Compound, Space group, Case, Theory, Result, experiment
α-wolfram, -, +2% biaxial (111) strain at constant perpendicular cell length, DFT (r2SCAN), phonon-limited basal-plane resistivity at 300 K 6.183 uOhm cm; e-ph resistivity at 300 K (I ∥ c) 5.920 uOhm cm; EPC constant λ 0.271; average distance an electron travels between collisions at 300 K 17.37 nm, "unstrained W (Im-3m): electron–phonon coupling constant 0.28 (empirical, from tunnelling, Tc and specific heat); unstrained W (bcc, Im-3m): resistivity 5.3 μΩ cm (273 K), resistivity 5.65 μΩ cm (293 K)"
molybdenum monophosphide (MoP), No. 187, 16 GPa, DFT (PBEsol), in-plane ρ0 × λ (⊥ c) 11.95 10⁻¹⁶ Ω m²; c-axis resistivity–mean free path product 8.657 10⁻¹⁶ Ω m², -
Al2PSb, No. 115, -, DFT (PBEsol), VRH shear modulus G 35.98 GPa; E_Hill 91.65 GPa; elastic constant C11 123.6 GPa; elastic constant C12 28.75 GPa; elastic constant C13 50.50 GPa, -
GaAl2P2As, No. 156, -, DFT (LDA), hole eff. mass (directional harmonic avg.) 0.266 m_e, -